At the ωB97M-V/SMD//B3LYP-D4 with no outer waters level, the [MoO3(C6H5O)(OH)]²⁻ dianion in the aqueous phase (distorted trigonal bipyramidal, singlet, ligand bound by 1 phenolic O; ligand, in any protonation state: phenolate) shows an intrinsic atomic orbital charge on Mo of 1.83 e, an intrinsic atomic orbital charge on the phenolate ligand of -0.76 e, a mean intrinsic atomic orbital charge per oxo ligand of -0.84 e, an intrinsic atomic orbital charge on the hydroxide ligand of -0.56 e and an intrinsic atomic orbital charge on the most positive H of 0.378 e.